When Sn_As in LiAsSe₂ [No. 9] is calculated with DD-RSH-CAM, the acceptor ionization energy (0/1-) is 0.82 eV and the Ec − ε(0/1-) is 0.57 eV.
We ran r²SCAN on MgCoPt2 [P4/mmm] and found that its density of states at the Fermi level with spin-orbit coupling is 0.40 per eV per atom.
When Sc₂AuC [No. 194] is calculated with r²SCAN, the magnitude of e²qQ/h at the Au site is 43.5 MHz and the highest Au NQR frequency is 21.7 MHz.
When filled skutterudite CeOs₄As₁₂ is calculated with r²SCAN, the osmium electric field gradient (Vzz) is 15.2 ×10²¹ V/m², the Os quadrupolar asymmetry parameter ηQ is 0.00, the magnitude of e²qQ/h at the Os site is 316 MHz and the highest Os NQR frequency is 158 MHz.
We ran HSE06 + spin-orbit coupling on AgIn₃As₂S₂ [No. 115] and found that its Seebeck coefficient at zero doping and T = 600 K is -444 μV K⁻¹ and its Seebeck coefficient at zero doping and T = 900 K is -296 μV K⁻¹.
When Ti4Ni2O [Fd-3m] is calculated with r2SCANh, the E_f is -1.2 eV/atom.
We ran r2SCAN+rVV10 on the Mössbauer hyperfine parameters of 197Au in Au₂Se₃ [No. 15] and found that its electric quadrupole splitting at the gold nucleus is 2.46 mm/s, its gold electric field gradient (Vzz) is 22.7 ×10²¹ V/m² and its Au quadrupolar asymmetry parameter ηQ is 0.37.
When I-42d MgGeP2(101) on I-42d MgGeAs2(101), fit 2 is calculated with r2SCAN+rVV10 with dielectric-dependent hybrid r2SCAN band edges (remark: this method missed its lab check), the barrier height for holes going from MgGeP₂ to MgGeAs₂ is -0.58 eV and the barrier height for electrons going from MgGeAs₂ to MgGeP₂ is 0.00 eV.
We ran r²SCAN on HfNb₃S₆ [No. 182] and found that its magnitude of e²qQ/h at the S site is 3.04 MHz and its highest S NQR frequency is 1.53 MHz.
We ran r2SCAN + spin-orbit coupling on conduction-band electrons in CaSnS₂ [No. 11] (remark: The undoped crystal's own electrons and holes change the coefficient by 10 μV/K or more up to 10¹⁸ per cm³ at 900 K, and the second set's often at heavier doping and lower temperature too. Those values hang on the gap, and on giving electrons and holes the same relaxation time. r2SCAN usually makes a gap too narrow. HSE06 gives these bands a gap of 0.81 eV) and found that its maximum PF/τ at 300 K is 3.3 ×10¹⁰ W/(m K² s).
When YCo3Zn2 [P6/mmm] is calculated with r2SCAN + spin-orbit coupling, the MAE per unit volume is 0.33 MJ/m³, the E_MCA is 0.060 meV per magnetic atom, the anisotropy field Ba is 1.5 T, the hardness parameter κ is 1.17 and the theoretical (BH)_max is 59 kJ/m³.
We ran HSE06 + spin-orbit coupling on conduction-band electrons in ordered Bi₂Te₁.₅Se₁.₅ [No. 8] and found that its thermopower S with 1e+18 carriers/cm³ at 900 K is -31 μV K⁻¹.
When the Mössbauer hyperfine parameters of 197Au in Ba₂AuZn₃In₄ [No. 115] is calculated with r²SCAN, the electric quadrupole splitting at the gold nucleus is 0.14 mm/s, the gold electric field gradient (Vzz) is 1.31 ×10²¹ V/m² and the Au quadrupolar asymmetry parameter ηQ is 0.00.
When La₁₂Ir₆In [No. 204] is calculated with r²SCAN, the La quadrupolar asymmetry parameter ηQ is 0.88, the iridium electric field gradient (Vzz) is 28.6 ×10²¹ V/m² and the Ir quadrupolar asymmetry parameter ηQ is 0.26.
When GaAl₂Sb₃ [No. 9] is calculated with r2SCAN+rVV10, the single-axis rms displacement u_rms (Ga, 298 K) is 0.105 Å, the single-axis rms displacement u_rms (Al, 298 K) is 0.104 Å and the single-axis rms displacement u_rms (Sb, 298 K) is 0.097 Å.
When Hf2Ni3Au [P4mm] is calculated with r²SCAN, the gold electric field gradient (Vzz) is -19.8 ×10²¹ V/m², the Au quadrupolar asymmetry parameter ηQ is 0.00, the magnitude of e²qQ/h at the Au site is 262 MHz and the highest Au NQR frequency is 131 MHz.
We ran r²SCAN on the Mössbauer hyperfine parameters of 197Au in ScMgAu₂Al₂ [No. 164] and found that its electric quadrupole splitting at the gold nucleus is 3.22 mm/s, its gold electric field gradient (Vzz) is 30.3 ×10²¹ V/m² and its Au quadrupolar asymmetry parameter ηQ is 0.00.
We ran r2SCAN+rVV10 on Fd-3m PrMg2(110) on Ia-3d Y3Al5O12(110) and found that its interface dipole potential is 0.67 eV.
We ran r2SCAN + spin-orbit coupling on Fe₄Zn [No. 87] and found that its orbital magnetic moment of iron with spins along c is 0.047 Bohr magnetons, its orbital magnetic moment of zinc with spins along c is -0.003 Bohr magnetons, its orbital magnetic moment of iron with spins along the a axis is 0.050 Bohr magnetons and its orbital magnetic moment of zinc with spins along the a axis is -0.003 Bohr magnetons.
When CrRh₆Ir₂ [No. 12] is calculated with r²SCAN, the iridium electric field gradient (Vzz) is 4.13 ×10²¹ V/m² and the Ir quadrupolar asymmetry parameter ηQ is 0.02.
We ran r²SCAN on CaLa2Rh [P63/mmc] and found that its E above hull is 33 meV/atom, its D(EF) is 0.86 per eV per atom and its bare linear specific-heat coefficient γb is 8.08 mJ/(mol K²).
When monolayer ZrSe3 on 1T-TaSe2 is calculated with r2SCAN+rVV10, the shift of the vacuum level caused by the 2D overlayer is -0.077 eV.
We ran r2SCAN + spin-orbit coupling on ScCo₂B₂C [No. 139] and found that its MAE per unit volume is 0.23 MJ/m³ and its E_MCA is 0.043 meV per magnetic atom.
We ran r2SCAN + spin-orbit coupling on Rb₂MoF₆ [No. 164] and found that its orbital magnetic moment of molybdenum with spins along c is -0.059 Bohr magnetons, its orbital magnetic moment of fluorine with spins along c is 0.002 Bohr magnetons, its orbital magnetic moment of molybdenum with spins along the a axis is -0.145 Bohr magnetons and its orbital magnetic moment of fluorine with spins along the a axis is -0.002 Bohr magnetons.